DFT results

scalar-relativistic Hartree-Fock gives an isolated pair of neutral B and Y atoms (lowest electronic state found, relative to the separate atoms) (remark: not checked against measurements) an interaction potential at an internuclear distance of 1.5 Å of 5.367 eV, an interaction potential at an internuclear distance of 1.6 Å of 3.440 eV, an interaction potential at an internuclear distance of 1.8 Å of 0.467 eV and an interaction potential at an internuclear distance of 2 Å of -1.014 eV.
scalar-relativistic Hartree-Fock predicts that an isolated pair of neutral Li and Cr atoms (lowest electronic state found, relative to the separate atoms) (remark: not checked against measurements) has an interaction potential at an internuclear distance of 2.2 Å of 0.477 eV.
scalar-relativistic PBE0 predicts that a neutral C atom interacting with a neutral Bi atom in vacuum (lowest electronic state found, relative to the separate atoms) (remark: not checked against measurements; lacks spin-orbit coupling, which matters here) has an interaction potential at an internuclear distance of 1.4 Å of 7.537 eV, an interaction potential at an internuclear distance of 1.5 Å of 2.896 eV, an interaction potential at an internuclear distance of 1.6 Å of 0.021 eV, an interaction potential at an internuclear distance of 1.8 Å of -2.514 eV and an interaction potential at an internuclear distance of 2 Å of -2.894 eV.
scalar-relativistic CCSD(T) predicts that an isolated pair of neutral Mg and Ru atoms (lowest electronic state found, relative to the separate atoms) (remark: not checked against measurements; less sure, as one determinant describes the pair poorly) has an interaction potential at an internuclear distance of 0.6 Å of 574.2 eV and an interaction potential at an internuclear distance of 2 Å of 0.498 eV.